Computed values

Task: estimate the phonons alone in PBEsol, at 300 K result for rhombohedral C2HfTa (space group R-3m).
Answer: electron λ_mfp(300 K) 7.3 nm

Q: What does optB86b-vdW give for CHAsO (space group Pmn21)?
A: The calculated density is 4.08 g/cm3 and the energy above the lowest-energy combination of other phases is 559 meV per atom.